According to r2SCAN, a complex of a substitutional sulfur impurity at the nitrogen site and the gallium vacancy in wurtzite gallium mononitride (P63mc, hexagonal) (charge -2) (remark: such values missed their lab check, which had only other elements) has an initial-state Ga 2p core-level shift (CLS) in binding energy vs. pristine bulk, mean over 3 atoms 2.7 Å from the defect centre of -0.34 eV, an initial-state shift in Ga 2p core-electron binding energy (ΔCEBE) from its perfect-crystal value, for a single atom 3.1 Å from the defect center of -0.98 eV, an initial-state Ga 2p core-level shift (CLS) in binding energy vs. pristine bulk, mean over 3 atoms 3.2 Å from the defect centre of -1.08 eV, an initial-state shift in Ga 2p core-electron binding energy (ΔCEBE) from its perfect-crystal value, for a single atom 3.3 Å from the defect center of -1.07 eV, an initial-state Ga 2p core-level shift (CLS) in binding energy vs. pristine bulk, mean over 2 atoms 3.6 Å from the defect centre of -1.10 eV and an initial-state Ga 2p core-level shift (CLS) in binding energy vs. pristine bulk, mean over 2 atoms 3.8 Å from the defect centre of -1.12 eV.